Computed values

[HSE06] wurtzite gallium mononitride in P6₃mc, Cu_Ga, charge +1, spin 3/2, about C3v symmetry, nucleus: Ga with 4 N at 1.94 to 1.95 Å, 5.51 Å from the atom with the most spin, mean of 3 alike: nuclear quadrupole coupling constant (NQCC) of gallium-69 = -1.60 MHz, electric field gradient asymmetry parameter = 0.66, Voronoi spin population of the atom = -0.001 electrons, p contribution to the site's PAW-sphere spin magnetisation = -0.001 electrons
[HSE06] beta-Ga2O3 in C2/m, Mg on Ga's site, charge +1, spin 1, on the Ga site with 6 O at a mean 2.00 Å, about C1 symmetry, nucleus: Ga with 4 O at 1.81 to 1.90 Å, 4.58 Å from the atom with the most spin: nuclear quadrupole coupling constant (NQCC) of gallium-69 = 31.3 MHz, electric field gradient asymmetry parameter = 0.56, Voronoi spin population of the atom = -0.005 electrons, s-orbital spin population in the atom's PAW sphere = -0.003 electrons, p contribution to the site's PAW-sphere spin magnetisation = -0.006 electrons, N_d↑ − N_d↓ in the atom's PAW sphere = 0.003 electrons
[DD-PBE0 on HSE06 geometries] indium gallium zinc oxide in P2/m, (N_O + Si_Ga) complex, Ga and Zn ordered in rows, charge +1, spin 1/2, on the O site with 2 Ga and 2 Zn at a mean 2.03 Å, about C1 symmetry, nucleus: Ga with 4 O at 1.86 to 2.15 Å and 1 N at 1.99 Å, 1.99 Å from the atom with the most spin: nuclear quadrupole coupling constant (NQCC) of gallium-69 = 12.6 MHz, Voronoi spin population of the atom = -0.008 electrons